Formula; Space group; Case; Functional; Result; expt.
CdZnGeO₄; No. 51; -; PBE+D3(BJ); energy of formation -1.4 eV/atom; -
lithium bismuthate (LiBiO₃); No. 167; -; DFT-PBE; "lattice constant a 5.452 Å; lattice constant c 14.46 Å; density 7.067 g/cm³; mean distance to the nearest neighbour 1.966 Å; shortest distance between two atoms 1.923 Å"; -
TaW₂; -; (001) slab, parent-cubic {110} orientation, thickness of about 14 Å, with replacement of the outermost tungsten by molybdenum; rev-vdW-DF2; density of states within about 0.2 eV of the Fermi level 0.631 states/eV per atom; -
CdSn₅O₆; No. 25; N-for-O substitution (site 1 of 4), 1 of 12 replaced; r²SCAN+D3(BJ); "lattice constant a 3.787 Å; lattice constant b 11.37 Å; lattice constant c 4.721 Å; mean distance from the doped site to its 4 nearest neighbours 2.168 Å; change in volume per atom 0.471 %"; -
molybdic oxide-II; -; 2D form, 1-layer; HSE06@PBE; ionization energy 9.6 eV; MoO3 (Pnma): ionisation energy = 9.5 eV
ordered Sc₀.₅In₀.₅N; No. 123; -; DFT-PBE; volume 12 Å³/atom; -
2H-Si₀.₅Ge₀.₅; -; -; DFT-PBE; "lattice constant a 3.952 Å; lattice constant c 6.526 Å"; -
SbVSe4; P-6m2; under +2% of biaxial strain in the (0001) plane (on the ordered crystal's own axes); rev-vdW-DF2; "lattice constant a 3.538 Å; lattice constant c 12.97 Å"; -